First-principles data

parallel-plate capacitor of wurtzite-type Zn0.67Mg0.33O(0001) with both Rh(111) plates grounded, 8 cation planes thick, ordered alloy with zigzag chains of the rarer cation, fcc Rh strained to fit the film, abrupt single-domain model by r2SCAN+rVV10 (remark: not checked against measurements) -> lower principal strain of the electrode to fit the film (positive if tensile) 0.4 %, higher principal strain of the electrode to fit the film (positive if tensile) 0.4 %